formula & system & method & remark & breaking Co-C bond distance at the TS [Å] & magnitude of the TS imaginary frequency with the slab atoms held fixed [cm-1] & Bader charge on the adsorbate in the transition state (net) [e] & zero-point energy correction to the forward activation energy [eV] \\
\hline
elementary step Co(CH$_2$CHCH$_2$)(CO)$_3$* ⟶ Co(CO)$_3$* + CH$_2$CHCH$_2$* on CoSi$_2$(111) (Si termination) precovered with 5.4 CH$_3$/nm² & in-plane cell area 1.49 nm² & rev-vdW-DF2 & the barrier may be far too high, as the path may not begin at the reactant's lowest pose; the surface itself rearranges; a lower path may have been missed & 2.79 & 76 & -0.79 & -0.08 \\